First-principles data

Q: What does r2SCAN give for Zr₂TcIn [P4/mmm]?
A: The volume is 19.9 Å³/atom.

Q: What does r2SCAN give for La₁₂Ni₆Pb [Im3̄]?
A: The bulk modulus is 38 GPa.

Task: estimate the r2SCAN+D4 result for the (110) surface plane of P [C2/m].
Answer: surface energy 0.12 J/m2

Task: estimate the vdW-DF3-opt2 result for HfTaSe4 [C2/m].
Answer: density 8.15 g/cm³, energy above competing phases 33 meV/atom and states at Fermi level 0.34 per eV per atom